Computed values

| Formula | Space group | Theory | Result |
|---|---|---|---|
| LiMgBr$_3$ | C2/m | r2SCAN+rVV10 | avg. Bader charge (Li) 0.91 e; avg. Bader charge (Mg) 1.72 e; avg. Bader charge (Br) -0.88 e |
| Sr$_3$Hf$_2$VO$_9$ | C2/m | r2SCAN+U | avg. Bader charge (Sr) 1.63 e; avg. Bader charge (Hf) 2.66 e; avg. Bader charge (V) 2.25 e; avg. Bader charge (O) -1.39 e |
| Mo$_2$Rh$_6$Pt | C2/m | r²SCAN | avg. Bader charge (Mo) 1.05 e; avg. Bader charge (Rh) -0.25 e; avg. Bader charge (Pt) -0.63 e |
| V6CoPt | Pm-3 | r²SCAN | avg. Bader charge (V) 0.64 e; avg. Bader charge (Co) -1.47 e; avg. Bader charge (Pt) -2.35 e |
| Cs$_4$(O$_2$)F$_3$ | C2/c | r2SCAN+rVV10 | avg. Bader charge (Cs) 0.88 e; avg. Bader charge (O) -0.44 e; avg. Bader charge (F) -0.88 e |
| Mg$_2$NbIr | F$\bar{4}$3m | r²SCAN | avg. Bader charge (Mg) 1.54 e; avg. Bader charge (Nb) 0.56 e; avg. Bader charge (Ir) -3.63 e |
| CaCo2Ga | R-3m | r²SCAN | avg. Bader charge (Ca) 1.38 e; avg. Bader charge (Co) -0.54 e; avg. Bader charge (Ga) -0.30 e |
| HfRhPdAu | Pmmm | r²SCAN | avg. Bader charge (Hf) 1.86 e; avg. Bader charge (Rh) -0.62 e; avg. Bader charge (Pd) -0.50 e; avg. Bader charge (Au) -0.74 e |
| AlMoO$_4$ | Cmmm | r2SCAN+U | avg. Bader charge (Al) 2.60 e; avg. Bader charge (Mo) 2.71 e; avg. Bader charge (O) -1.33 e |
| C11H12ClN | P21 | r2SCAN+rVV10 | avg. Bader charge (C) -0.01 e; avg. Bader charge (H) 0.17 e; avg. Bader charge (N) -1.16 e; avg. Bader charge (Cl) -0.76 e |
| ZrMn$_5$Al | Pnma | r²SCAN | avg. Bader charge (Zr) 1.35 e; avg. Bader charge (Mn) -0.38 e; avg. Bader charge (Al) 0.57 e |
| CrFeCoNi | Pm | r²SCAN | avg. Bader charge (Cr) 0.71 e; avg. Bader charge (Fe) 0.05 e; avg. Bader charge (Co) -0.29 e; avg. Bader charge (Ni) -0.46 e |
| BaMg2Sn2O7 | I4/mmm | r²SCAN | avg. Bader charge (Ba) 1.59 e; avg. Bader charge (Mg) 1.75 e; avg. Bader charge (Sn) 2.58 e; avg. Bader charge (O) -1.46 e |
| cesium tellurium iodide | Fm$\bar{3}$m | r2SCAN+rVV10 | avg. Bader charge (Cs) 0.84 e; avg. Bader charge (Te) 0.91 e; avg. Bader charge (I) -0.43 e |
| BaMg$_2$Ni$_9$ | R$\bar{3}$m | r²SCAN | avg. Bader charge (Ba) 1.02 e; avg. Bader charge (Mg) 1.59 e; avg. Bader charge (Ni) -0.47 e |
| LaCo$_2$GeP | I4mm | r²SCAN | avg. Bader charge (La) 1.53 e; avg. Bader charge (Co) -0.09 e; avg. Bader charge (Ge) -0.46 e; avg. Bader charge (P) -0.89 e |
| BaIn$_2$Ge$_2$ | P$\bar{3}$m1 | r²SCAN | avg. Bader charge (Ba) 1.27 e; avg. Bader charge (In) 0.36 e; avg. Bader charge (Ge) -0.99 e |
| KMgZnBr$_5$ | C2/c | r2SCAN+rVV10 | avg. Bader charge (K) 0.86 e; avg. Bader charge (Mg) 1.72 e; avg. Bader charge (Zn) 1.04 e; avg. Bader charge (Br) -0.72 e |
| AgTe$_2$Se | I4/mmm | r2SCAN+rVV10 | avg. Bader charge (Ag) 0.24 e; avg. Bader charge (Te) 0.10 e; avg. Bader charge (Se) -0.43 e |
| NpAgSb$_2$ | P4/nmm | r²SCAN | avg. Bader charge (Np) 1.45 e; avg. Bader charge (Ag) -0.15 e; avg. Bader charge (Sb) -0.65 e |
| Tl$_3$NpSb$_2$Te$_6$ | C2/m | r2SCAN+rVV10 | avg. Bader charge (Tl) 0.45 e; avg. Bader charge (Np) 1.63 e; avg. Bader charge (Sb) 0.68 e; avg. Bader charge (Te) -0.72 e |
| Dy2Mo2O7 | I41/a | r2SCAN+U | avg. Bader charge (Dy) 2.24 e; avg. Bader charge (Mo) 2.38 e; avg. Bader charge (O) -1.32 e |
| TiPdPtZn | F$\bar{4}$3m | r²SCAN | avg. Bader charge (Ti) 1.60 e; avg. Bader charge (Pd) -0.68 e; avg. Bader charge (Pt) -1.33 e; avg. Bader charge (Zn) 0.42 e |
| ZrCoP | P2$_1$/m | r²SCAN | avg. Bader charge (Zr) 1.59 e; avg. Bader charge (Co) -0.23 e; avg. Bader charge (P) -1.36 e |